First-principles data

| formula | space group | case | functional | remark | result |
|---|---|---|---|---|---|
| TaBr₅ + (CH₃)₂NNH₂ → Ta(CH₃N(CH₃)NH)Br₄ + HBr (protonolysis, gas phase) | - | - | PBE0-D3(BJ)//ωB97X-D3(BJ) | the same calculation in ωB97M-V missed its lab check on transition metals' reaction enthalpies | enthalpy change of the reaction at 298 K -29.2 kJ mol⁻¹ |
| AlAs | F-43m, cubic | As_Al at the Al core of the perfect 60° dislocation, Burgers vector 1/2⟨110⟩, line along ⟨110⟩, glide plane (111), core structure: glide set, with a 5/7 ring and a single period, one defect per 16.1 Å of line | HSE06 on r2SCAN geometries | the same calculation in r2SCAN missed its lab check in Si | Eb to the dislocation (Eb > 0 attractive), EF − E_VBM = 0.43 eV 2.09 eV; Eb to the dislocation (Eb > 0 attractive), EF − E_VBM = 1.48 eV 3.32 eV |
| amorphous InZnO_x (In/Zn = 1/3) | - | O atom (bonded to 1 In and 3 Zn; 3.32 Å from the defect) at an O vacancy (charge +2; the missing O was bonded to 4 Zn; nearest metals Zn at 1.8 Å, Zn at 1.9 Å, Zn at 2.0 Å, Zn at 2.1 Å and Zn at 3.0 Å) | HSE06 on r2SCAN geometries | such values missed their lab check; a learned potential made the glass | ¹⁷O QCC (C_Q) -3.49 MHz |
| B-Nb₂O₅ | - | Cr interstitial | DD-RSH-CAM | a lower state may be missing; less sure for a partly filled d or f shell; a charge may not be stable; this method missed its lab check | (3+/2+) CTL above the VBM 4.21 eV; (3+/2+) CTL below the CBM 0.61 eV; (2+/+) CTL above the VBM 4.28 eV; (2+/+) CTL below the CBM 0.53 eV |
| cubic O₃SrTi | Pm-3m, cubic | Re atom occupying a Sr lattice site, in the growth that favours it most, with chemical potentials relative to the elements of 0 eV for Re and -4.79 eV for Sr | r2SCAN with HSE06 band edges | an unsure finite-size correction; not checked against measurements | ΔEf(q = +5) with the Fermi energy at the VBM -8.69 eV |
| p(2×1)-O/Mo(110) (0.5 ML, threefold hollow) | - | N atom (in C9H24N3Zr; bonded to 2 C and Zr, and to 2 Mo of the surface) of reacted Zr(NEtMe)4 (split into C9H24N3Zr (on Mo and O) and C3H8N (on Mo)), coverage 0.55 per nm² | r2SCAN ΔSCF on r2SCAN+rVV10 geometries | not checked against measurements; other products may be lower | core-level N 1s binding-energy shift (relative to N bonded to 2 C and Zr in gaseous Zr(NEtMe)4, after adding the adsorbate-free surface's work function) 0.94 eV; initial-state part of the N 1s shift (relative to N bonded to 2 C and Zr in gaseous Zr(NEtMe)4, after adding the adsorbate-free surface's work function) 3.13 eV; final-state (screening) part of the N 1s shift (relative to N bonded to 2 C and Zr in gaseous Zr(NEtMe)4, after adding the adsorbate-free surface's work function) -2.19 eV |
| 4H-CSi | - | defect pair of an O atom occupying a C lattice site and a N atom occupying a C lattice site, on the hexagonal site of C and the quasi-cubic site of C, net spin 1 μB at charge 0 and 0 μB at charge -1, in a metastable form at charge -1 | DD-r2SCAN | one charge is never the lowest (negative U); such values missed their lab check | E_abs for electron photoemission to the conduction band from q = -1 (vertical) 1.22 eV; vertical PL energy, valence band hole captured by the defect at q = -1 2.28 eV |
| the gas-phase protolysis WCl6 + HBr → WBrCl5 + HCl | - | - | PW6B95-D3(BJ)//ωB97X-D3(BJ) | the same calculation in ωB97M-V missed its lab check on transition metals' reaction enthalpies | enthalpy change of the reaction at 298 K -1.5 kJ mol⁻¹ |
| amorphous 3:1:1 indium-gallium-zinc oxide | - | In atom (bonded to 5 O; 3.78 Å from the defect) at interstitial H (charge +1; as a hydroxyl; nearest metals Ga at 2.4 Å, In at 2.6 Å, In at 2.7 Å, Zn at 2.8 Å and In at 3.0 Å) | LAK on r2SCAN geometries | such values missed their lab check, which had only other elements; a learned potential made the glass | C_Q (e²qQ/h) of ¹¹⁵In -318 MHz |
| Mo at the coincidence-site interface formed by Ir(111) and wurtzite-type AlN(000-1) with N termination | - | one solute atom per 0.77 nm², matched at 4:3 surface cells, rotated by 30°, AlN strained by 1% and 1% | GGA-PBEsol | not checked against measurements; an idealized interface, with no sites tried inside the AlN | solute segregation energy to the lowest-energy site from a substitutional site in bulk Ir (negative if bound) -0.02 eV |
| SiO₂(101) (α-cristobalite, 4.9 single silanols/nm²) | - | band of the bend of OH bonded to Hf and O (mixed with the torsion of OH bonded to Si; bend of OH bonded to Hf and Si; the lower in wavenumber of 2 such; 2 modes per cell) at the reacting site after the step O-HfCl3* + H2O2 → O-HfCl2(OOH)* + HCl (earlier: HfCl4 binds at O-H and loses Cl as HCl), 1.6 nm² cell | GGA-PBEsol | not checked against measurements; the product may have lower forms; less sure, as it couples to atoms that were held | IIR per cell (E ⊥ surface) 21 km/mol |
| rutile GeO₂:Sn (P42/mnm) with Sn_Ge on 2.08% of Ge sites, 7.5×10²⁰ cm⁻³ | - | periodic array of neutral dopants, at the undoped r2SCAN lattice, no spin-orbit coupling | TASK on r2SCAN geometries | not checked against measurements | conduction-band velocity normalised to the undoped value, after correction for supercell folding, at the energy to which one electron per dopant would fill the band 1; unfolded conduction-band spectral weight at the Fermi level expected for one electron per dopant 99 %; contribution of tin orbitals to the conduction band at the hypothetical Fermi surface for one electron per dopant 0.8 %; host CB weight on the substitution site before doping (at EF for one electron per dopant) 1.2 % |